TaSi2 in P6222, H trapped at a vacancy of Ta, H next to 2 Si and 1 Ta / RPBE on rescaled r2SCAN geometries (remark: not checked against measurements) / binding energy of interstitial H to the vacancy (positive if they attract, without zero-point energy) 0.53 eV / binding energy of interstitial H to the vacancy (positive if they attract, with zero-point energy from r2SCAN) 0.55 eV
Ta in P42/mnm, H trapped at a vacancy, the lowest of the inequivalent Ta sites, H next to 4 Ta / PBEsol on rescaled r2SCAN geometries / binding energy of interstitial H to the vacancy (positive if they attract, without zero-point energy) 0.23 eV / binding energy of interstitial H to the vacancy (positive if they attract, with zero-point energy from r2SCAN) 0.29 eV